crystal & space group & case & method & remark & result \\
\hline
hexagonal ruthenium(III) bromide & P6$_{3}$/mcm, no. 193 & neutral Br vacancy (V$_\text{Br}$), cell size N$_{atoms}$ = 24 & BEEF-vdW & - & D(E) averaged from about 0.4 eV below to about 0.4 eV above E$_{F}$ 0.795 states/eV per atom \\
cubic NbRu$_{2}$Al & Fm$\bar{3}$m, no. 225 & Li substituting for Nb (Li$_\text{Nb}$), dopant: Li, 25% & HSE06 & - & D(E) averaged from about 0.4 eV below to about 0.4 eV above E$_{F}$ 0.405 states/eV per atom \\
Ti6CuNi & P4/mmm & - & HSE06 & - & D(E) averaged from about 0.4 eV below to about 0.4 eV above E$_{F}$ 0.814 states/eV per atom \\
rock-salt CrN & Fm-3m & Ru substituting for Cr, 1 in 16 & r2SCAN & not the ground state & D(E) averaged from about 0.4 eV below to about 0.4 eV above E$_{F}$ 0.394 states/eV per atom; DOS spin polarization near E$_{F}$ 93.27 %; M$_{tot}$ per cell 44 Bohr magnetons; largest single-site spin moment (m$_{max}$) 2.637 Bohr magnetons \\
orthorhombic Si$_{2}$CGe & Pmc2$_{1}$, no. 26 & - & r2SCAN & - & D(E) averaged from about 0.4 eV below to about 0.4 eV above E$_{F}$ 0.068 states/eV per atom \\
tetragonal SrAgCu & I$\bar{4}$m2, no. 119 & Mn substituting for Cu (Mn$_\text{Cu}$), on 1 of 10 sublattice sites & PBEsol & - & D(E) averaged from about 0.4 eV below to about 0.4 eV above E$_{F}$ 0.474 states/eV per atom; DOS spin polarization near E$_{F}$ -14.01 %; M$_{tot}$ per cell 3.866 Bohr magnetons; largest single-site spin moment (m$_{max}$) 3.815 Bohr magnetons \\
monoclinic In$_{3}$GaP$_{2}$Sb$_{2}$ & Pm, no. 6 & - & HSE06 & - & D(E) averaged from about 0.4 eV below to about 0.4 eV above E$_{F}$ 0.049 states/eV per atom \\
Pt3NiCuAl7 & Amm2 & - & HSEsol & - & D(E) averaged from about 0.4 eV below to about 0.4 eV above E$_{F}$ 0.279 states/eV per atom \\
cubic Ca$_{3}$GeN & Pm$\bar{3}$m, no. 221 & neutral N vacancy (V$_\text{N}$), cell size N$_{atoms}$ = 35 & HSE06 & - & D(E) averaged from about 0.4 eV below to about 0.4 eV above E$_{F}$ 0.502 states/eV per atom \\
hexagonal Ti$_{4}$CuGaN$_{2}$ & P$\bar{6}$m2, no. 187 & Au substituting for Cu (Au$_\text{Cu}$), on 1 of 4 sublattice sites & GAM & - & D(E) averaged from about 0.4 eV below to about 0.4 eV above E$_{F}$ 0.552 states/eV per atom \\
MgTiPt6 & P4/mmm & neutral Pt-on-Mg antisite, 32-atom cell & OFR2 & - & D(E) averaged from about 0.4 eV below to about 0.4 eV above E$_{F}$ 0.735 states/eV per atom \\
tetragonal WGeSi & I4mm, no. 107 & neutral O at an interstitial site (O$_\text{i}$), cell size N$_{atoms}$ = 36 & BLYP & - & D(E) averaged from about 0.4 eV below to about 0.4 eV above E$_{F}$ 0.219 states/eV per atom \\
V2P & Pnma & Nb substituting for V (13-fold site), 12.5% Nb & r2SCAN-L & - & D(E) averaged from about 0.4 eV below to about 0.4 eV above E$_{F}$ 0.782 states/eV per atom \\
tetragonal ScZrTe & P4/nmm, no. 129 & - & PBEsol & - & D(E) averaged from about 0.4 eV below to about 0.4 eV above E$_{F}$ 0.714 states/eV per atom \\
cubic ZrTiMoCu & F$\bar{4}$3m, no. 216 & neutral Ti on the Mo site (Ti$_\text{Mo}$), cell size N$_{atoms}$ = 32 & PBEsol & - & D(E) averaged from about 0.4 eV below to about 0.4 eV above E$_{F}$ 0.822 states/eV per atom \\
orthorhombic CoNi$_{6}$Ge & Amm2, no. 38 & two widely spaced dopants & PBEsol & - & D(E) averaged from about 0.4 eV below to about 0.4 eV above E$_{F}$ 1.248 states/eV per atom; DOS spin polarization near E$_{F}$ -47.58 %; M$_{tot}$ per cell 7.677 Bohr magnetons; largest single-site spin moment (m$_{max}$) 1.812 Bohr magnetons; pair binding energy (negative = bound) 0.162 eV \\
NbCrGaC & P63mc & B substituting for C, 1 in 8 & PBEsol & - & D(E) averaged from about 0.4 eV below to about 0.4 eV above E$_{F}$ 0.650 states/eV per atom \\
TiV2Ir & P42/mmc & neutral Ti vacancy, 32-atom cell & HSE06 & - & D(E) averaged from about 0.4 eV below to about 0.4 eV above E$_{F}$ 0.565 states/eV per atom \\
rhombohedral Mo$_{7}$Cr & R$\bar{3}$m, no. 166 & neutral Mo vacancy (V$_\text{Mo}$) (site 1 of 3), cell size N$_{atoms}$ = 32 & LDA & - & D(E) averaged from about 0.4 eV below to about 0.4 eV above E$_{F}$ 0.742 states/eV per atom \\
monoclinic IrCo$_{3}$Ni$_{4}$ & C2/m, no. 12 & - & PBEsol & - & D(E) averaged from about 0.4 eV below to about 0.4 eV above E$_{F}$ 1.238 states/eV per atom; DOS spin polarization near E$_{F}$ -49.59 %; largest single-site spin moment (m$_{max}$) 1.736 Bohr magnetons \\
La₈RuIrPt₂ & P2/m & Pt-site Au, 1 in 8 & PBEsol & - & D(E) averaged from about 0.4 eV below to about 0.4 eV above E$_{F}$ 1.056 states/eV per atom \\
trigonal Nb$_{2}$MoAlC$_{2}$ & P3m1, no. 156 & neutral Nb vacancy (V$_\text{Nb}$) (site 4 of 4), cell size N$_{atoms}$ = 48 & r2SCAN & doubtful: the cells may differ in a second way, such as a distortion that only some of them made, so their differences needn't come from the stated change & D(E) averaged from about 0.4 eV below to about 0.4 eV above E$_{F}$ 0.448 states/eV per atom \\
hexagonal MgZr$_{6}$Sn & P$\bar{6}$m2, no. 187 & - & r2SCAN+rVV10 & - & D(E) averaged from about 0.4 eV below to about 0.4 eV above E$_{F}$ 0.840 states/eV per atom \\
tetragonal TiFe$_{2}$Al$_{5}$ & I4/mmm, no. 139 & Cd substituting for Al (Cd$_\text{Al}$) (13-fold site), on 1 of 20 sublattice sites & PBEsol & - & D(E) averaged from about 0.4 eV below to about 0.4 eV above E$_{F}$ 0.820 states/eV per atom; DOS spin polarization near E$_{F}$ -34.71 %; M$_{tot}$ per cell 7.521 Bohr magnetons; largest single-site spin moment (m$_{max}$) 1.521 Bohr magnetons \\